{"compound": "TiCa6O8", "space_group": "Fm-3m", "method": "HSE06 hybrid DFT", "computed energy band gap [eV]": 5.20}
{"compound": "Sn3SrS4", "space_group": "Pm", "method": "DD-RSH-CAM with spin-orbit coupling", "computed energy band gap [eV]": 0.99}
{"compound": "NaCsTe", "space_group": "P4/nmm", "method": "HSE06 hybrid DFT", "computed energy band gap [eV]": 2.90}
{"compound": "SiO2", "space_group": "C2/m", "expt.": "SiO2 (quartz, P3121): band gap 9.0 eV (approximate)", "method": "r2SCAN+rVV10", "computed energy band gap [eV]": 6.54}
{"compound": "ULa6O12", "space_group": "R-3", "method": "HSE06 hybrid DFT", "computed energy band gap [eV]": 3.72}
{"compound": "ZnTi3N", "space_group": "Cmcm", "method": "HSE06 hybrid DFT", "computed energy band gap [eV]": 0.00}
{"compound": "In2TlI3", "space_group": "Cmcm", "method": "HSE06 hybrid DFT", "computed energy band gap [eV]": 1.85}
{"compound": "Sr3Ge2O7", "space_group": "P-1", "method": "HSE06 hybrid DFT", "computed energy band gap [eV]": 4.99}
{"compound": "Ir2Ra3O9", "space_group": "R-3c", "method": "r2SCAN meta-GGA", "computed energy band gap [eV]": 1.16}
{"compound": "ordered Hf0.875Zr0.125O2", "space_group": "P-1", "method": "HSE06 hybrid DFT", "computed energy band gap [eV]": 5.61}
{"compound": "Sb2O2Se", "space_group": "Pnnm", "method": "HSE06 hybrid DFT", "computed energy band gap [eV]": 0.97}
{"compound": "PdAg18N6Se5O18", "space_group": "P1", "method": "HSE06 hybrid DFT", "computed energy band gap [eV]": 0.76}
{"compound": "Bi3SbS6", "space_group": "P21/m", "method": "r2SCAN meta-GGA", "computed energy band gap [eV]": 1.64}
{"compound": "YScO3", "space_group": "Ibca", "expt.": "YScO3 (amorphous): band gap 6.0 eV (film)", "method": "an optimally tuned hybrid with spin-orbit coupling", "computed energy band gap [eV]": 6.41}
{"compound": "Be2SeS", "space_group": "P-4m2", "method": "r2SCANh", "computed energy band gap [eV]": 3.52}
{"compound": "CuScSe2", "space_group": "C2/m", "method": "HSE06 hybrid DFT", "computed energy band gap [eV]": 1.47}